Simulation summary

Compound & Symmetry & Case & measured & Theory & Result \\
\hline
Cd8S6SeTe & R3m, No. 160 & uniaxially strained by -1% along [0001] & - & r2SCAN & computed VBM–CBM gap 0.2 eV \\
beryllium hydride & I-42d, No. 122 & - & - & QSGW & computed VBM–CBM gap 8.2 eV \\
chalcopyrite copper indium sulfide & - & - & band gap = 1.53 eV (bulk) & HSEsol & computed VBM–CBM gap 1.1 eV \\
MgMoNi2C & P4/mmm, No. 123 & lattice parameters set to MgFeNi2C values & - & PBEsol & magnetization M 0.2 μB/atom \\